Simulation summary

formula, space group, case, functional, remark, result
SrCaYBiO6, #2, "(100) face, outermost layer O, subsurface O and O, from the bulk band edges", HSE06, -, ionization potential 6.9 eV
RuSb, #62, "(100) face, outermost layer half a plane of Sb, subsurface 2 Ru", r2SCAN, -, work function 4.6 eV
Cu2ZnSnS4 (CZTS), #31, H in an interstitial position (H_{i}), r²SCAN with HSE06 band edges, -, transition level above valence band (+1/-1) 0.99 eV; transition level below conduction band (+1/-1) 0.24 eV
GaAs (gallium arsenide), -, Se-vacancy pair (Se_{As}–Va_{As}), HSE06, Se_As–v_As(-2) can rearrange into a lower defect; Se_As–v_As can rearrange into a lower defect; v_As can rearrange into a lower defect, binding energy (positive if they attract) (Fermi level at the conduction band's bottom) 0.73 eV